Simulation summary

Calculations on SrFeS2O8 (C2/m) with r2SCAN+U yield a D_calc of 3.48 g/cm3 and a decomposition energy (negative if stable) of 16 meV per atom.
With r2SCAN+U+rVV10, we obtain for TiMnBr5 (P-1) a D_calc of 4.28 g/cm3 and a decomposition energy (negative if stable) of 7 meV per atom.
With r²SCAN, we obtain for NbCoCa2O6 (P21/c) a magnetic moment of 0.00 μ_B/atom.
Calculations on BaCaFeN2 (C2/m) with r²SCAN yield a D_calc of 4.41 g/cm3, a decomposition energy (negative if stable) of 21 meV per atom and a cohesive energy of 4.43 eV/atom.
With r2SCAN+rVV10, we obtain for Ta2CS2 (P3m1) an atomic volume of 15.9 A^3/atom.
With r²SCAN, we obtain for YPt3Ga2 (P6mm) a D_calc of 12.72 g/cm3, a cohesive energy of 5.45 eV/atom and a Fermi-level density of states of 0.34 per eV per atom.
Calculations on AlBO2F2 (Pnma) with PBE0 yield a magnetic moment of 0.00 μ_B/atom.
With HSE06, we obtain for LuZn3N3 (P63/mmc) an atomic volume of 12.1 A^3/atom.